Within hybrid DFT (HSE06), S<sub>O</sub>-Va<sub>Ga</sub> in monoclinic Ga<sub>2</sub>O<sub>3</sub> (on the Ga site with 4 O neighbours at a mean 1.84 Å and the O site with 3 Ga neighbours at a mean 1.87 Å, net spin 1 μB at charge 0 and 0 μB at charge -1) (remark: the same atoms are lower as another defect; such values missed their lab check) is found to have a relaxation energy (charge 0, from the geometry of charge -1) of 1.19 eV, a Huang Rhys factor (charge 0, from the geometry of charge -1) of 37, an effective phonon energy (charge 0, along the 0/-1 configuration coordinate) of 26 meV, a relaxation energy (charge -1, from the geometry of charge 0) of 1.33 eV, a Huang Rhys factor (charge -1, from the geometry of charge 0) of 39 and an effective phonon energy (charge -1, along the 0/-1 configuration coordinate) of 29 meV.
Within HISS, N<sub>C</sub>-N<sub>i</sub> in 4H-SiC (on the hexagonal site of C, net spin 1 μB at charge +1 and 0 μB at charge 0, in a metastable form at charge +1) (remark: such values missed their lab check) is found to have a relaxation energy (charge +1, from the geometry of charge 0) of 0.58 eV, a Huang Rhys factor (charge +1, from the geometry of charge 0) of 7.7, an effective phonon energy (charge +1, along the +1/0 configuration coordinate) of 71 meV, a relaxation energy (charge 0, from the geometry of charge +1) of 0.62 eV, a Huang Rhys factor (charge 0, from the geometry of charge +1) of 7.7 and an effective phonon energy (charge 0, along the +1/0 configuration coordinate) of 76 meV.
Within HISS, the point defect Li<sub>Al</sub> in AlN (net spin 2 μB at charge 0 and 1 μB at charge -1) (remark: such values missed their lab check) is found to have a relaxation energy (charge 0, from the geometry of charge -1) of 0.93 eV, a Huang Rhys factor (charge 0, from the geometry of charge -1) of 14, an effective phonon energy (charge 0, along the 0/-1 configuration coordinate) of 59 meV, a relaxation energy (charge -1, from the geometry of charge 0) of 0.99 eV, a Huang Rhys factor (charge -1, from the geometry of charge 0) of 14 and an effective phonon energy (charge -1, along the 0/-1 configuration coordinate) of 66 meV.
The point defect Cu<sub>i</sub> in α-Al<sub>2</sub>O<sub>3</sub> [R-3c] (net spin 1 μB at charge +2 and 0 μB at charge +1) was studied in HISS (remark: such values missed their lab check), where its relaxation energy (charge +2, from the geometry of charge +1) equals 1.56 eV, its Huang Rhys factor (charge +2, from the geometry of charge +1) equals 20, its effective phonon energy (charge +2, along the +2/+1 configuration coordinate) equals 72 meV, its relaxation energy (charge +1, from the geometry of charge +2) equals 1.61 eV, its Huang Rhys factor (charge +1, from the geometry of charge +2) equals 21 and its effective phonon energy (charge +1, along the +2/+1 configuration coordinate) equals 71 meV.
C on Si's site next to Ge on Si's site in alpha-quartz SiO2 [P3221] (net spin 1 μB at charge +1 and 0 μB at charge 0) was studied in DFT (r2SCAN) (remark: such values missed their lab check), where its relaxation energy (charge 0, from the geometry of charge +1) equals 2.70 eV.
Within HISS, Au<sub>Si</sub>-C<sub>i</sub> in Si (net spin 2 μB at charge +1 and 1 μB at charge 0) (remark: the same atoms are lower as another defect; the spin is unsure; such values missed their lab check) is found to have a relaxation energy (charge +1, from the geometry of charge 0) of 0.13 eV, a Huang Rhys factor (charge +1, from the geometry of charge 0) of 10, an effective phonon energy (charge +1, along the +1/0 configuration coordinate) of 13 meV, a relaxation energy (charge 0, from the geometry of charge +1) of 0.11 eV, a Huang Rhys factor (charge 0, from the geometry of charge +1) of 6.0 and an effective phonon energy (charge 0, along the +1/0 configuration coordinate) of 19 meV.
Within hybrid DFT (HSE06), C on O's site next to Si on Hf's site in monoclinic HfO2 [P21/c] (on the O site with 4 Hf neighbours at a mean 2.20 Å, net spin 1 μB at charge -1 and 0 μB at charge -2) (remark: one charge is never the lowest (negative U); such values missed their lab check) is found to have a relaxation energy (charge -1, from the geometry of charge -2) of 1.07 eV, a Huang Rhys factor (charge -1, from the geometry of charge -2) of 29, an effective phonon energy (charge -1, along the -1/-2 configuration coordinate) of 31 meV, a relaxation energy (charge -2, from the geometry of charge -1) of 1.09 eV, a Huang Rhys factor (charge -2, from the geometry of charge -1) of 28 and an effective phonon energy (charge -2, along the -1/-2 configuration coordinate) of 33 meV.
Within HISS, Ga<sub>Hf</sub>-Va<sub>O</sub> in HfZrO<sub>4</sub> [Pc] (on the O site with 2 Hf + 1 Zr neighbours at a mean 2.11 Å, net spin 1 μB at charge -2 and 0 μB at charge -3) (remark: it has rearranged away from the named sites; such values missed their lab check) is found to have a relaxation energy (charge -2, from the geometry of charge -3) of 0.93 eV, a Huang Rhys factor (charge -2, from the geometry of charge -3) of 34, an effective phonon energy (charge -2, along the -2/-3 configuration coordinate) of 21 meV, a relaxation energy (charge -3, from the geometry of charge -2) of 0.87 eV, a Huang Rhys factor (charge -3, from the geometry of charge -2) of 28 and an effective phonon energy (charge -3, along the -2/-3 configuration coordinate) of 23 meV.
The point defect La<sub>Zr</sub> in monoclinic ZrO<sub>2</sub> [P2<sub>1</sub>/c] (net spin 2 μB at charge +1 and 1 μB at charge 0) was studied in DD-r²SCAN (remark: the same atoms are lower as another defect; from an extrapolated curve; such values missed their lab check), where its relaxation energy (charge +1, from the geometry of charge 0) equals 1.01 eV and its Huang Rhys factor (charge +1, from the geometry of charge 0) equals 23.
Within HISS, C on Si's site next to Ti on Si's site in β-Si3N4 [P63/m] (net spin 0 μB at charge 0 and 1 μB at charge -1, in a metastable form at charge 0) (remark: such values missed their lab check) is found to have a relaxation energy (charge 0, from the geometry of charge -1) of 0.77 eV, a Huang Rhys factor (charge 0, from the geometry of charge -1) of 9.3, an effective phonon energy (charge 0, along the 0/-1 configuration coordinate) of 73 meV, a relaxation energy (charge -1, from the geometry of charge 0) of 0.79 eV, a Huang Rhys factor (charge -1, from the geometry of charge 0) of 9.7 and an effective phonon energy (charge -1, along the 0/-1 configuration coordinate) of 72 meV.
Within hybrid DFT (HSE06), substitutional vanadium on the yttrium site in cubic Y<sub>2</sub>O<sub>3</sub> [Ia-3] (on the Y site with 6 O neighbours at a mean 2.28 Å, net spin 0 μB at charge +2 and 1 μB at charge +1) (remark: such values missed their lab check) is found to have a relaxation energy (charge +2, from the geometry of charge +1) of 1.29 eV, a Huang Rhys factor (charge +2, from the geometry of charge +1) of 33, an effective phonon energy (charge +2, along the +2/+1 configuration coordinate) of 34 meV, a relaxation energy (charge +1, from the geometry of charge +2) of 1.43 eV, a Huang Rhys factor (charge +1, from the geometry of charge +2) of 46 and an effective phonon energy (charge +1, along the +2/+1 configuration coordinate) of 27 meV.
Sn on In's site next to a vacancy of Zn in InGaZnO4 [P2/m] (with its cations ordered, on the In site with 6 O neighbours at a mean 2.19 Å, net spin 1 μB at charge 0 and 0 μB at charge -1) was studied in HISS (remark: one charge is never the lowest (negative U); such values missed their lab check), where its relaxation energy (charge 0, from the geometry of charge -1) equals 1.39 eV, its Huang Rhys factor (charge 0, from the geometry of charge -1) equals 53, its effective phonon energy (charge 0, along the 0/-1 configuration coordinate) equals 23 meV, its relaxation energy (charge -1, from the geometry of charge 0) equals 1.61 eV, its Huang Rhys factor (charge -1, from the geometry of charge 0) equals 46 and its effective phonon energy (charge -1, along the 0/-1 configuration coordinate) equals 32 meV.
Within HISS, Ca<sub>Ga</sub>-P<sub>N</sub> in GaN (net spin 0 μB at charge +1 and 1 μB at charge 0, in a metastable form at charge +1) (remark: it has rearranged away from the named sites; a lower electronic state was found; such values missed their lab check) is found to have a relaxation energy (charge +1, from the geometry of charge 0) of 1.50 eV and a relaxation energy (charge 0, from the geometry of charge +1) of 3.12 eV.